* (310)-oriented Ti$_2$VO$_5$ surface in C2/c: r2SCAN+U+rVV10 ionisation energy 4.48 eV
* (11$\bar{2}$2)-oriented La$_5$Ge$_3$ surface in P6$_3$/mcm: DFT-r2SCAN specific surface energy 0.83 J/m^2
* Tb$_4$CBi$_2$ in I4/mmm: DFT-r2SCAN bulk modulus 65 GPa
* BiGa$_8$Ge$_3$Br$_{32}$ in C2/m: rev-vdW-DF2 (remark: the magnetic order is undecided) magnetic moment per atom 0.02 μB per atom
* Ni$_{15}$FeSi$_8$O$_{32}$ in C2/m: r2SCAN+U maximum local moment m$_{max}$ 3.47 Bohr magnetons, volume magnetization μ$_{0M}$ 0.04 T, energy of the lowest non-ferromagnetic order relative to the ferromagnetic state -2 meV per magnetic atom
* YMgPd in P$\bar{6}$2m: RPBE (remark: −1.17 eV on another face) E$_{ads}$ of CO (RPBE) -1.94 eV
* Co2Ni5 in C2/c, (51-1) surface: DFT-r2SCAN workfunction 4.78 eV
* Sn16SeS31 in R3m: r2SCANh magnetic moment per atom 0.00 μB per atom
* Fe$_2$IrSi in F$\bar{4}$3m, neutral Fe-site vacancy (V$_{\mathrm{Fe}}$), under iron-rich conditions: DFT-r2SCAN formation enthalpy 0.35 eV
* Hg5Te4S in I-4: r2SCAN+rVV10 modulus of elasticity in shear 13 GPa, elastic modulus (E) 36 GPa
* ScIrSb in F$\bar{4}$3m: r2SCAN+rVV10 mean atomic volume 20.7 Å³/atom
* (20$\bar{3}$)-oriented Zr$_6$Mn$_7$ surface in C2/m: DFT-r2SCAN workfunction 3.65 eV